First-principles data

[r2SCAN meta-GGA] a-InGaZnO (In:Ga:Zn = 1:3:6), Ga atom (neighbours O at 1.83, 1.87, 1.88 and 1.93 Å; nearest metal Ga at 2.93 Å; 4.08 Å from the defect) at an O vacancy holding one H (charge 0; as H on metal; the missing O was bonded to 1 Ga and 3 Zn; nearest metals Zn at 1.8 Å, Zn at 2.0 Å, Ga at 2.2 Å, Zn at 2.5 Å and Zn at 3.2 Å) (remark: a learned potential made the glass; this form is never the stable one in HSE06): net s spin on the atom (in its PAW sphere) = 0.009 electrons, net p spin on the atom (in its PAW sphere) = 0.008 electrons, net d spin on the atom (in its PAW sphere) = 0.005 electrons